harmonic transition-state theory on rev-vdW-DF2 gives H<sub>2</sub>O* + Cl* → HCl* + OH* on Si-terminated tetragonal WSi<sub>2</sub>(112) (remark: this method missed its lab check on barriers; a lower minimum lies just before the saddle) a log10 of the forward rate constant in s⁻¹ (200 °C, per site at unit coverages) of 10.3, a log10 of the forward rate constant in s⁻¹ (300 °C, per site at unit coverages) of 10.5 and a log10 of the forward rate constant in s⁻¹ (400 °C, per site at unit coverages) of 10.7.
harmonic transition-state theory on rev-vdW-DF2 predicts that the dissociation of adsorbed CNH into adsorbed NH and adsorbed atomic carbon on the Si-terminated (111) surface of C54 TiSi<sub>2</sub> (remark: this method missed its lab check on barriers; the surface itself rearranges) has a log10 of the forward rate constant in s⁻¹ (200 °C) of 7.3, a log10 of the forward rate constant in s⁻¹ (300 °C) of 8.3, a log10 of the forward rate constant in s⁻¹ (400 °C) of 9.1 and a log10 of the backward rate constant in s⁻¹ (300 °C, per site at unit coverages) of -1.3.
harmonic transition-state theory on rev-vdW-DF2 gives the bond scission of adsorbed NH<sub>2</sub> that gives NH* and H* on copper (111) (remark: this method missed its lab check on barriers) a log10 of the forward rate constant in s⁻¹ (200 °C) of -0.4, a log10 of the forward rate constant in s⁻¹ (300 °C) of 2.0, a log10 of the forward rate constant in s⁻¹ (400 °C) of 3.6 and a log10 of the backward rate constant in s⁻¹ (300 °C, per site at unit coverages) of 4.8.
harmonic transition-state theory on RPBE//rev-vdW-DF2 predicts that the reaction NH* → H* + N* on Si-terminated CoSi2(111) has a log10 of the forward rate constant in s⁻¹ (200 °C) of -3.2, a log10 of the forward rate constant in s⁻¹ (300 °C) of -0.4 and a log10 of the forward rate constant in s⁻¹ (400 °C) of 1.7.
harmonic transition-state theory on RPBE//rev-vdW-DF2 predicts that the reaction Rh(acac)(CO)2* → Rh(CH3C(O)CHC(CH2)O)(CO)2* + H* on Rh(111) precovered with 10.2 O per nm² (1.57 nm² cell, acac: acetylacetonate) (remark: may be too fast, as any rise to the separated fragments isn't counted; the reactant is unbound in this method, so this means little) has a log10 of the forward rate constant in s⁻¹ (200 °C) of -3.8, a log10 of the forward rate constant in s⁻¹ (300 °C) of -1.0 and a log10 of the forward rate constant in s⁻¹ (400 °C) of 1.1.
harmonic transition-state theory on r²SCAN+rVV10//rev-vdW-DF2 gives the formation of Ta(NH)Cl<sub>3</sub>* and HCl* from Ta(NH)Cl<sub>4</sub>* and H* on the nitrogen-terminated (10-11) facet of ε-TaN (remark: the same calculation in rev-vdW-DF2 missed its lab check on barriers; a bond is so stretched that an adsorbate may be little more than its pieces; the barrier may be far too high, as the path may not begin at the reactant's lowest pose; only an estimate, as no saddle converged; a reactant or product has no intact minimum) a log10 of the forward rate constant in s⁻¹ (200 °C, per site at unit coverages) of -14.1, a log10 of the forward rate constant in s⁻¹ (300 °C, per site at unit coverages) of -9.4 and a log10 of the forward rate constant in s⁻¹ (400 °C, per site at unit coverages) of -6.0.
harmonic transition-state theory on r²SCAN+rVV10//rev-vdW-DF2 predicts that HCOOH* dissociation to CHOH* + O* on O/Mo(110) with an initial coverage of 6.2 O atoms/nm² (in-plane cell area 1.12 nm²) (remark: the same calculation in rev-vdW-DF2 missed its lab check on clean surfaces' barriers; the layer rearranges into a higher form than its reference, and a lower one may exist; the barrier may be too high, as the path starts above the reactants' lowest state) has a log10 of the forward rate constant in s⁻¹ (200 °C) of 9.2, a log10 of the forward rate constant in s⁻¹ (300 °C) of 9.9 and a log10 of the forward rate constant in s⁻¹ (400 °C) of 10.4.
harmonic transition-state theory on RPBE//rev-vdW-DF2 predicts that the reaction Ru(acac)2(CO)2* → Ru(CH3C(O)CHC(CH2)O)(acac)(CO)2* + H* on Ru(0001) precovered with 12.6 Si per nm² (1.59 nm² cell, acac: acetylacetonate) (remark: the surface itself rearranges; an adsorbed state may be short-lived; the layer has a lower arrangement that the search missed; the barrier may be far too high, as the path may not begin at the reactant's lowest pose; the layer rearranges into a lower form than its reference; the search may have missed a lower arrangement of the layer; only an estimate, as no saddle converged; may be too fast, as any rise to the separated fragments isn't counted; the reactant is unbound in this method, so this means little) has a log10 of the forward rate constant in s⁻¹ (200 °C) of -7.0, a log10 of the forward rate constant in s⁻¹ (300 °C) of -4.0 and a log10 of the forward rate constant in s⁻¹ (400 °C) of -1.9.
harmonic transition-state theory on optB88-vdW//rev-vdW-DF2 gives the reaction SiF3I* → SiF3* + I* on Si-terminated tetragonal MoSi2(112) (remark: the same calculation in rev-vdW-DF2 missed its lab check on barriers) a log10 of the forward rate constant in s⁻¹ (200 °C) of 9.1, a log10 of the forward rate constant in s⁻¹ (300 °C) of 9.7, a log10 of the forward rate constant in s⁻¹ (400 °C) of 10.1, a log10 of the backward rate constant in s⁻¹ (300 °C, per site at unit coverages) of -2.7 and a log10 of the reaction probability per collision from the gas (300 °C) of -2.8.
harmonic transition-state theory on optB88-vdW//rev-vdW-DF2 predicts that bond cleavage in MoONCl* yielding MoON* and Cl* on the Mo/N-terminated (001) facet of β-phase Mo<sub>2</sub>N (remark: the same calculation in rev-vdW-DF2 missed its lab check on barriers) has a log10 of the forward rate constant in s⁻¹ (200 °C) of 6.7, a log10 of the forward rate constant in s⁻¹ (300 °C) of 7.7, a log10 of the forward rate constant in s⁻¹ (400 °C) of 8.4 and a log10 of the backward rate constant in s⁻¹ (300 °C, per site at unit coverages) of 10.8.
harmonic transition-state theory on RPBE//rev-vdW-DF2 gives the splitting of adsorbed SiH<sub>3</sub>Cl into adsorbed SiH<sub>2</sub>Cl and one hydrogen adatom on the silicon-terminated (210) face of HfSi (axis lengths b < c < a) (remark: it probably has a faster way to split) a log10 of the forward rate constant in s⁻¹ (200 °C) of 11.5, a log10 of the forward rate constant in s⁻¹ (300 °C) of 11.9, a log10 of the forward rate constant in s⁻¹ (400 °C) of 12.2, a log10 of the backward rate constant in s⁻¹ (300 °C, per site at unit coverages) of 11.6 and a log10 of the reaction probability per collision from the gas (300 °C) of -0.1.
harmonic transition-state theory on RPBE//rev-vdW-DF2 gives dissociation of adsorbed CH<sub>3</sub>NH<sub>2</sub> into adsorbed CH<sub>3</sub>NH and an adsorbed H atom on Si-terminated PtSi(011) (axes b < a < c) a log10 of the forward rate constant in s⁻¹ (200 °C) of 4.9, a log10 of the forward rate constant in s⁻¹ (300 °C) of 6.3, a log10 of the forward rate constant in s⁻¹ (400 °C) of 7.2, a log10 of the backward rate constant in s⁻¹ (300 °C, per site at unit coverages) of -0.5 and a log10 of the reaction probability per collision from the gas (300 °C) of -3.4.
harmonic transition-state theory on optB88-vdW//rev-vdW-DF2 gives the reaction CH3C(O)2CHC(CH3)O* → CH3C(CH)O* + CH3C(O)O* on Ni(111) (remark: the same calculation in rev-vdW-DF2 missed its lab check on barriers) a log10 of the forward rate constant in s⁻¹ (200 °C) of 11.0, a log10 of the forward rate constant in s⁻¹ (300 °C) of 11.5, a log10 of the forward rate constant in s⁻¹ (400 °C) of 11.8 and a log10 of the backward rate constant in s⁻¹ (300 °C, per site at unit coverages) of -2.0.
harmonic transition-state theory on rev-vdW-DF2 gives the elementary step *SiH<sub>4</sub> → *SiH<sub>3</sub> + *H over Sc/Si-terminated ScSi(010) (lattice parameters ordered c < a < b) (remark: this method missed its lab check on barriers) a log10 of the forward rate constant in s⁻¹ (200 °C) of 10.5, a log10 of the forward rate constant in s⁻¹ (300 °C) of 11.0, a log10 of the forward rate constant in s⁻¹ (400 °C) of 11.2, a log10 of the backward rate constant in s⁻¹ (300 °C, per site at unit coverages) of 8.1 and a log10 of the reaction probability per collision from the gas (300 °C) of 0.0.
harmonic transition-state theory on r²SCAN+rVV10//rev-vdW-DF2 gives the reaction Ta(C2H5)(CH3)3Cl* + H* → Ta(CH3)3Cl* + C2H6* on Al-terminated Al3Ta(110) (remark: the same calculation in rev-vdW-DF2 missed its lab check on barriers; a lower minimum lies just before the saddle; only an estimate, as no saddle converged) a log10 of the forward rate constant in s⁻¹ (200 °C, per site at unit coverages) of 7.5, a log10 of the forward rate constant in s⁻¹ (300 °C, per site at unit coverages) of 8.6 and a log10 of the forward rate constant in s⁻¹ (400 °C, per site at unit coverages) of 9.3.
harmonic transition-state theory on r²SCAN+rVV10//rev-vdW-DF2 gives the reaction HCl* → Cl* + H* on Ni/Si-terminated NiSi(111) precovered with 2.6 Si per nm² (in-plane cell area 1.16 nm²) (remark: the same calculation in rev-vdW-DF2 missed its lab check on clean surfaces' barriers) a log10 of the forward rate constant in s⁻¹ (200 °C) of 10.3, a log10 of the forward rate constant in s⁻¹ (300 °C) of 10.5, a log10 of the forward rate constant in s⁻¹ (400 °C) of 10.7, a log10 of the backward rate constant in s⁻¹ (300 °C, per site at unit coverages) of -1.5 and a log10 of the reaction probability per collision from the gas (300 °C) of -1.4.